First-principles data

According to r2SCAN, an extra In atom in amorphous Ru46W28N26 (relaxed from the largest voids, mean over sites) (remark: a learned potential made the glass) has a Bader charge of In at its equilibrium site of 0.64 e, a Bader volume of In at rest of 16.3 Å³, a magnetic moment on In at its relaxed site of 0 μB and a relaxed NN distance around In of 2.44 angstrom.